First-principles data

Crystal; Symmetry; Theory; Vickers hardness (empirical model) [GPa]; Polycrystalline P-wave velocity [km/s]; Isotropic aggregate VS [km/s]; Debye characteristic temperature from elastic data [K]; expt.
GaP; -; WC; 8.103; 6.189; 3.629; 437.5; Knoop hardness = 950 kgf/mm² (25 g load, orientation-dependent), longitudinal speed of sound = 6.3 km/s, transverse speed of sound = 3.75 km/s, Debye temperature = 445 K (zincblende)
GaAs; -; DFT (PBE); 6.128; 4.768; 2.832; 324.9; Knoop hardness = 750 kgf/mm² (300 K), longitudinal speed of sound = 5.24 km/s, transverse speed of sound = 3.35 km/s (single crystal, 300 K, piezoelectrically active shear mode), Debye temperature = 358 K (single crystal, 200 K, calorimetric)
AlAs; -; SevenNet-0 (machine-learned potential); 5.289; 5.668; 3.119; 361.4; Knoop hardness = 505 kgf/mm² (zincblende, 300 K), longitudinal speed of sound = 5.7 km/s (approximate, derived from GaAs/AlAs superlattice line frequencies with elastic model, along growth axis, Raman folded acoustic phonons), Debye temperature = 417 K (sphalerite)
zinc-blende AlP; F-43m; SevenNet-0 (machine-learned potential); 4.633; 7.415; 3.645; 442.8; microindentation hardness = 5.5 GPa, Debye temperature = 687 K (300 K)